Calculated properties

1. orthorhombic CdBaCs2Sb2 (No. 26): DFT-HSE06 computed band gap 0.85 eV